Simulation summary

PET-OMAD-S (machine-learned potential) run on orthorhombic W2NbTaSi8 (Cmm2, no. 35), ordered Cmm2 structure with 25% unlike-atom pairs finished: energy per atom referenced to the Cmm2-ordered phase with 50% unlike pairs = 3.807 meV/atom